DFT-r2SCAN predicts that Al₄MgS₇ in Pmn2₁, orthorhombic has an energy separation between the two highest valence bands of 0.00 eV. r²SCAN+rVV10 predicts that CdCl₂H₂S in Cmc2₁, orthorhombic has a volume of 18.9 Å³ per atom. r²SCAN shifted to the HSE06 gap gives Na₂O₇TeU in Ama2, orthorhombic an energy at which direct absorption first reaches 1 per micrometre of 3.92 eV, a calculated optical absorption onset relative to Eg of 0.05 eV, an energy at which direct absorption first reaches 10 per micrometre of 4.28 eV, a direct optical absorption coefficient α at λ = 589 nm of 0.00 per μm and an ideal PCE at 0.5 μm absorber thickness (direct transitions only) of 0.1 %. r²SCAN+rVV10 predicts that Br₅ISr₃ in Cmmm, orthorhombic has an electric field gradient Vzz at I of -12.3 ×10²¹ V/m², a η of the EFG at I of 0.85, an unsigned quadrupole coupling constant (QCC) of I of 205 MHz and a highest pure quadrupole resonance frequency of iodine of 55.6 MHz.